Simulation summary

| compound | space group | case | method | remark | result |
|---|---|---|---|---|---|
| θ-Al2O3 | C2/m | N on O's site next to interstitial H, charge +1, spin 1/2, on the O site with 3 Al at a mean 1.79 Å, about C1 symmetry | DD-PBE0 on HSE06 geometries | this charge is never the stable one | net spin on all the Al atoms 0.00 electrons; net spin on all the H atoms 0.00 electrons; net spin on all the N atoms 0.87 electrons; net spin on all the O atoms 0.13 electrons |
| aluminium nitride | - | B–N complex (B_Al–N_i), +1 charge state, spin-1, near-Cs symmetry | r2SCAN on HSE06 geometries | the ground state is unsure | net spin on all the Al atoms 0.11 electrons; net spin on all the B atoms 0.05 electrons; net spin on all the N atoms 1.83 electrons |